First-principles data

Within ωB97M-V/SMD//B3LYP-D4 with no outer waters, [Fe(C₃H₇NO₂)(OH)(H₂O)₄]2+ in water (octahedral, sextet, ligand bound by 1 carboxyl O, protonated at amine N; ligand, in any protonation state: β-alaninate) is found to have an IAO partial charge of Fe of 1.91 e, an intrinsic atomic orbital charge on the β-alaninate ligand of 0.29 e, an average intrinsic atomic orbital (IAO) charge per coordinated water molecule of 0.09 e, an IAO charge on the hydroxide ligand of -0.57 e, a highest IAO charge on any H atom of 0.444 e and a net spin population (α − β) on Fe of 4.32.
Within ωB97M-V/SMD//B3LYP-D4 with no outer waters, aqueous [Fe(CN)2(H2O)4]⁺ (octahedral, sextet, ligand bound by 2 C; ligand, in any protonation state: cyanide) is found to have an IAO partial charge of Fe of 1.88 e, an average CN ligand charge (IAO) of -0.71 e, an average intrinsic atomic orbital (IAO) charge per coordinated water molecule of 0.14 e, a highest IAO charge on any H atom of 0.453 e and a net spin population (α − β) on Fe of 4.35.
the monocation [Fe(NH₂OH)(OH)(H₂O)₄]⁺ in water solution (octahedral, quintet, ligand bound by 1 amine N, protonated at O on N; ligand, in any protonation state: hydroxylamine) was studied in ωB97M-V/SMD//B3LYP-D4 with no outer waters, where its IAO partial charge of Fe equals 1.40 e, its IAO charge on the NH₂OH ligand equals -0.02 e, its average intrinsic atomic orbital (IAO) charge per coordinated water molecule equals 0.08 e, its IAO charge on the hydroxide ligand equals -0.69 e, its highest IAO charge on any H atom equals 0.431 e and its net spin population (α − β) on Fe equals 3.76.
Within ωB97M-V/SMD//B3LYP-D4 with no outer waters, [Fe(C₂H₃N₃)(H₂O)₅]³⁺ in aqueous solution (octahedral, sextet, ligand bound by 1 ring N, protonated at ring N; ligand, in any protonation state: 1,2,3-triazole) is found to have an IAO partial charge of Fe of 2.00 e, an intrinsic atomic orbital charge on the 1,2,3-triazole ligand of 0.23 e, an average intrinsic atomic orbital (IAO) charge per coordinated water molecule of 0.15 e, a highest IAO charge on any H atom of 0.462 e and a net spin population (α − β) on Fe of 4.40.